According to ωB97M-V//PBE0-D3(BJ), the gas-phase reaction TaOF3 → TaOF2 + F has a bond dissociation enthalpy (BDE) at 298 K of 626.2 kJ/mol, a ΔG_rxn at 298 K and 1 bar of 579 kJ/mol, a ΔG_rxn at 500 K and 1 bar of 548 kJ/mol and a ΔG_rxn at 700 K and 1 bar of 518 kJ/mol.

At the PBE0-D3(BJ) level, the gas-phase reaction In(nPr)3 → In(nPr)2 + nPr (remark: not checked against measurements) shows a bond dissociation enthalpy (BDE) at 298 K of 235.7 kJ/mol and a molar reaction entropy Δ_rS_m at 298 K and 1 bar of 208 J/(mol K).

At the ωB97M-V//PBE0-D3(BJ) level, the gas-phase reaction RhCp(CO)(N2) → RhCp(CO) + N2 (remark: not checked against measurements; a ground state's spin is unsure) shows a bond dissociation enthalpy (BDE) at 298 K of 93.6 kJ/mol, a ΔG_rxn at 298 K and 1 bar of 49 kJ/mol, a ΔG_rxn at 500 K and 1 bar of 18 kJ/mol and a ΔG_rxn at 700 K and 1 bar of -12 kJ/mol.

According to PBE0-D3(BJ), the gas-phase reaction TeMe(SH) → TeMe + SH (remark: not checked against measurements; spin-orbit coupling is treated only roughly) has a bond dissociation enthalpy (BDE) at 298 K of 223.0 kJ/mol and a molar reaction entropy Δ_rS_m at 298 K and 1 bar of 130 J/(mol K).

At the r2SCAN-D4//PBE0-D3(BJ) level, the gas-phase reaction Fe(CO)4 → Fe(CO)3 + CO (remark: this method missed its lab check; a ground state's spin is unsure) shows a bond dissociation enthalpy (BDE) at 298 K of 164.9 kJ/mol.

According to PBE0-D3(BJ), the gas-phase reaction SbH2(NHtBu) → SbH2 + NHtBu (remark: not checked against measurements) has a bond dissociation enthalpy (BDE) at 298 K of 223.0 kJ/mol and a molar reaction entropy Δ_rS_m at 298 K and 1 bar of 174 J/(mol K).

According to CCSD(T)//PBE0-D3(BJ), the gas-phase reaction NiF → Ni + F (remark: a ground state's spin is unsure; a large T1 diagnostic; the program warned about an electronic state) has a bond dissociation enthalpy (BDE) at 298 K of 391.0 kJ/mol.

At the CCSD(T)//PBE0-D3(BJ) level, the gas-phase reaction SiF3Br → SiF2Br + F shows a bond dissociation enthalpy (BDE) at 298 K of 668.3 kJ/mol.